Computed values

We ran DFT (r2SCAN) on a Zn atom (bonded to 4 O; 3.13 Å from the defect) at an O vacancy (charge 0; the missing O was bonded to 4 In; nearest metals In at 1.7 Å, In at 2.2 Å, In at 2.3 Å, In at 2.6 Å and Zn at 3.1 Å) in amorphous oxide of In and Zn in the atomic ratio 1:1 (remark: not checked against measurements; a learned potential made the glass; includes a lasting rearrangement of the glass; with the core hole its sign may differ) and found that its initial-state Zn 1s core-level shift (CLS) from the mean Zn binding energy in the defect-free film is -0.04 eV and its ΔEB(Zn 1s, initial state) with respect to the same site in the defect-free cell is 0.02 eV.

We ran ωB97M-V//ωB97X-D3(BJ) on the gas-phase dissociative ionization e⁻ + WH6 → WH5⁺ (rearranged) + H + 2 e⁻ (remark: not checked against measurements) and found that its thermochemical threshold Eth(0 K) is 11.20 eV.

We ran DFT (r2SCAN) on the 20 non-hydroxyl O atoms (those within 4 Å of the defect) at an O vacancy holding two H (charge +2; as one H on metal and a hydroxyl; the missing O was bonded to 2 In and 1 Ga; nearest metals Ga at 1.9 Å, In at 2.0 Å, In at 2.3 Å, Ga at 3.3 Å and Zn at 3.6 Å) in a-InGaZnO4 (cooling rate 3 K/ps) (remark: not checked against measurements; a learned potential made the glass; without the cell's charged background, about 0.2 eV higher per unit of positive charge) and found that its average defect-induced change in the initial-state O 1s binding energy of the same atoms is 0.11 eV.

When a free-standing (-101) slab of monoclinic (P21/c) ZrO2 with 8 cation layers (bare 1×2 slab) is calculated with r2SCAN+rVV10 (remark: not checked against measurements; the k-mesh can miss a band edge), the mean ionization potential (IP) of the top and bottom surfaces is 6.72 eV, the average electron affinity (EA) of the top and bottom surfaces is 2.38 eV and the calculated bandgap energy (counting any surface states) is 4.35 eV.

When the Ge(OH)3-SiH3 + CH3C(O)OOH reaction in water (Ge-Si bond oxidation, cluster model of SiGe) (3 extra explicit H2O, [etchant] = 1 M, multistep oxidation pathway) is calculated with r2SCAN-D4/SMD//B3LYP-D4 (remark: this method missed its lab check; in ωB97M-V/SMD it lies below a neighboring minimum, so is no barrier from that side), the ΔG(separated reactants → Ge-Si cleavage TS3) at 25 °C is 59.6 kJ/mol.

We ran DFT (r2SCAN) on V_O in Ru(0001)/a-Al2O3/Ru(0001) (interface #2, 7.5 Å from the electrode's outermost atomic layer, in amorphous Al2O3, CN = 3 (Al), 10.5×10¹³/cm²) (remark: one site in one model; the charge is unsure) and found that its defect charge q for the Fermi level at that of the electrode is 2 e.

We ran DFT (r2SCAN) on rock salt Al0.67Sc0.33N with Gd on 4.17% of the cation sites (stress-free, one quasi-random Al30Sc16Gd2N48 cell) (remark: not checked against measurements) and found that its lattice parameter a is 4.271 Å.

When the reaction [C6H6N]* + Mo(PhEt)2 → [C6H6N]Mo(PhEt)* + PhEt (Mo(PhEt)2 = bis(ethylbenzene)molybdenum) at a full inhibitor layer of aniline (bound by aniline + OH* → C6H6N* + H2O; 4.5 per nm²), less one molecule per cell, on amorphous Al2O3 with 7.2 OH per nm² (1.11 nm² cell, gas at 10 Pa) is calculated with transition-state theory on rev-vdW-DF2//r2SCAN+rVV10 (remark: not checked against measurements; from a constrained structure, not a true saddle; one patch of a glass that a learned potential made; the constraint may raise the top; the slab has a lower form; with estimated vibrations), the kB T² d ln k/dT for the reaction from the adsorbed state at 250 °C is 3.86 eV, the lg(k/s⁻¹) for the reaction starting from the adsorbed state, 250 °C is -24.9 and the log10 of the reactive uptake coefficient at 250 °C is -37.0.

When wurtzite Al0.67Sc0.33N with Ca on 8.33% of the cation sites and Hf on 8.33% of the cation sites (stress-free, one quasi-random Al24Sc16Hf4Ca4N48 cell) is calculated with r2SCAN+rVV10 (remark: not checked against measurements), the lattice parameter a is 3.387 Å and the c lattice parameter is 4.962 Å.

We ran RPA@PBEsol//r2SCAN+rVV10 on distorted cubic TaN(100), bare, with adsorbed PH3 (molecular adsorbate, areal density 0.65 nm⁻²) (remark: not checked against measurements; the program warned about an electronic state; the thin slab distorts; the surface is metastable, as it has a lower form) and found that its adsorbate binding energy Eb (more negative = stronger binding) is -0.85 eV.

We ran r2SCAN with semicore states on an O atom (bonded to 1 In, 1 Ga and 1 Zn at 1.85 to 2.19 Å) in amorphous In-Ga-Zn-O (In:Ga:Zn = 3:1:2) (non-defective cell, melt-quench realization 7) (remark: such values missed their lab check; a learned potential made the glass) and found that its ¹⁷O quadrupole coupling C_Q (eQV_zz/h) is 4.44 MHz.

When an O atom (bonded to S, and to Hf of the surface; one of 2 alike) of intact adsorbed MeSO3H on hydroxylated monoclinic HfO2(-111) surface (2.3 terminal OH/nm², 2.3 bridging OH/nm²) (coverage = 0.76/nm2) is calculated with HSE06 ΔSCF on r2SCAN+rVV10 geometries (remark: not checked against measurements; at best metastable, as a reacted form is lower), the O 1s CLS w.r.t. the S-bound O site of gas-phase MsOH is 0.07 eV.

When Lu2AlSi2 (Immm, No. 71) (structure optimized with r2SCAN, axes chosen so that c > b > a) is calculated with PBEsol + Boltzmann transport with a constant mean free path (remark: the same calculation in r2SCAN missed its lab check; so anisotropic that a polycrystal's value can lie far from the mean), the apparent carrier concentration from the magnitude of the mean Hall coefficient at 295 K is 1.50 ×10²² cm⁻³ and the Hall mobility per nm of mean free path at 295 K is 2.82 cm²/(V s).

When Al(C2H5)F2* on Al/Rh-terminated RhAl(110) is calculated with detailed balance with unit sticking on RPBE//rev-vdW-DF2 (remark: the same calculation in rev-vdW-DF2 missed its lab check on binding energies), the desorption rate constant at 200 °C, log10(k/s⁻¹) is 7.2, the desorption rate constant at 300 °C, log10(k/s⁻¹) is 9.1 and the desorption rate constant at 400 °C, log10(k/s⁻¹) is 10.3.

When the etch step Cl2(g) → Cl (held as an anion, near the surface but with no covalent bond to it) + Cl (on the site's own Si and its neighbour Si), with the surface's Si-Si (the named bond) parted (the first reaction of Cl2 near the Si-Si dimer bond of (*Ge)(*Si)(*SiCl)SiCl; Ge in place of one of the site's Si neighbours) on (2×1)-reconstructed Si(100) carrying one Cl on every dimer atom (in-plane supercell area: 1.18 nm2) is calculated with RPBE//r2SCAN+rVV10 (remark: not checked against measurements), the pre-reaction adsorption energy, negative for a bound state is 0.11 eV and the reaction energy referenced to the separated reactants is 0.82 eV.

We ran r2SCAN-D4//ωB97X-D3(BJ) on the gas-phase dissociation CF3SO3H → CF3SO3 + H (parent molecule: trifluoromethanesulfonic acid) (remark: not checked against measurements) and found that its bond dissociation energy at 0 K is 4.26 eV.